{"formula": "FeCoNiAl", "sg": "P4mm", "xc": "DFT (LDA)", "density of states within about 0.2 eV of the Fermi level [states/eV per atom]": 0.873, "mean Fermi velocity [10⁵ m/s]": 2.484, "spin polarisation near the Fermi level [%]": -58.50, "largest spin moment on one atom [μB]": 2.913}